Simulation summary

DFT-PBEsol run on PbTaNO2 [P4mm] (remark: without LO-TO splitting) finished: highest phonon wavenumber at q = 0 (without LO–TO splitting) = 692 1/cm
PET-MAD-S 1.6 (machine-learned potential) run on AlBNAs [P3m1] (remark: without LO-TO splitting) finished: highest phonon wavenumber at q = 0 (without LO–TO splitting) = 1131 1/cm
MACE-MPA-0 (machine-learned potential) run on Rb5AgO2S [P4/mmm] (remark: without LO-TO splitting) finished: highest phonon wavenumber at q = 0 (without LO–TO splitting) = 528 1/cm
MACE-MPA-0 (machine-learned potential) run on CsAgPdSe2 (cesium silver palladium selenide) [Imm2] (remark: without LO-TO splitting) finished: highest phonon wavenumber at q = 0 (without LO–TO splitting) = 220 1/cm
MACE-MPA-0 (machine-learned potential) run on VRuNiSi3 (vanadium ruthenium nickel silicide) [Pmm2] (remark: without LO-TO splitting) finished: highest phonon wavenumber at q = 0 (without LO–TO splitting) = 315 1/cm
PET-OMAD-S (machine-learned potential) run on Nb3Si5C8 [P3m1] (remark: without LO-TO splitting) finished: highest phonon wavenumber at q = 0 (without LO–TO splitting) = 807 1/cm
DFT-PBEsol run on ScTiFe2C (scandium titanium iron carbide) [P4/mmm] (remark: without LO-TO splitting) finished: highest phonon wavenumber at q = 0 (without LO–TO splitting) = 741 1/cm
DFT (LDA) run on niccolite (NiAs), +3% biaxial strain in the (10-10) plane (remark: without LO-TO splitting) finished: highest phonon wavenumber at q = 0 (without LO–TO splitting) = 274 1/cm
SevenNet-0 (machine-learned potential) run on Ti6Al2C [Fm-3m] (remark: without LO-TO splitting) finished: highest phonon wavenumber at q = 0 (without LO–TO splitting) = 491 1/cm
PET-OMAD-S+D3(BJ) (machine-learned potential) run on CdZn3S3Se [Cm] (remark: without LO-TO splitting) finished: highest phonon wavenumber at q = 0 (without LO–TO splitting) = 333 1/cm
DFT-r2SCAN run on LaTaP2 (lanthanum tantalum phosphide) [R-3m] (remark: without LO-TO splitting) finished: highest phonon wavenumber at q = 0 (without LO–TO splitting) = 358 1/cm
MACE-MPA-0 (machine-learned potential) run on LiAgSO4 [I-4] (remark: without LO-TO splitting) finished: highest phonon wavenumber at q = 0 (without LO–TO splitting) = 1010 1/cm